Calculated properties

formula & case & method & remark & E_segr vs the solute in its ground-state site in bulk Ru (<0 = bound) [eV] \\
\hline
N diffusion along the coincidence interface of Ru(0001) with Si-terminated 3C-SiC(111) & 4:3 heterointerface supercell, azimuthal angle 30°, misfit strain of 1.4% and 1.4% accommodated in SiC & DFT-r2SCAN & this method missed its lab check; an idealized interface & -1.92 \\
P diffusion along the (10-13)[1-210] symmetric tilt grain boundary in hcp Ru & - & DFT-PBEsol & the same calculation in r2SCAN missed its lab check & -1.08 \\
H diffusion along the coincidence interface of Ru(0001) with N-terminated WC-type TaN(0001) & matched at 16:13 surface cells, rotated by 13.9°, TaN strained by 2.2% and 2.2% & RPBE & the same calculation in r2SCAN missed its lab check; an idealized interface & 0.01 \\